Task: estimate the HSE06 with spin-orbit coupling result for Li4CuGa2SbS8 (P-42m).
Answer: decrease in the HSE06 bandgap on including SOC 0.01 eV

Task: estimate the r²SCAN result for SrRu2As2 (I4/mmm).
Answer: bulk modulus 84 GPa

Task: estimate the r²SCAN result for Pt10Zn6B (Imm2) (nonmagnetic calculation).
Answer: V/N 14.3 A^3/atom

Q: What does r²SCAN give for Sr7ZnIr16O48 (P31m)?
A: The shear modulus G is 36 GPa and the Young's modulus E is 96 GPa.

Task: estimate the r²SCAN result for gadolinium titanium niobate (Pna21).
Answer: ΔH_f -3.38 eV atom⁻¹

Task: estimate the r²SCAN result for a (112)-oriented TaNi2Ru surface (P42/mmc).
Answer: vacuum work function 4.98 eV

Task: estimate the r²SCAN result for Ta2Ni2Pt (I4/mmm).
Answer: crystallographic density D_x 15.43 g/cm^3, energy relative to competing phases 166 meV atom⁻¹, cohesive energy per atom 6.49 eV atom⁻¹ and density of states at the Fermi level 1.12 per eV per atom

Task: estimate the RPBE result for a (001)-oriented MnAuHg surface (P4mm).
Answer: energy of oxygen adsorption with the revised Perdew–Burke–Ernzerhof (RPBE) functional 1.59 eV

Task: estimate the HSEsol result for RbAs3O6 (P-1).
Answer: theoretical E_gap 5.04 eV

Q: What does r²SCAN give for Ti8TaW11N20 (P4mm)?
A: The bulk modulus is 327 GPa.

Task: estimate the r2SCAN+rVV10 result for TlZr2AsSe2 (P-3m1).
Answer: shear modulus G 33 GPa and Young's modulus E 85 GPa

Task: estimate the r²SCAN result for a (201)-oriented Sr2AlSi2O6N surface (P-421m).
Answer: VBM depth below vacuum 5.48 eV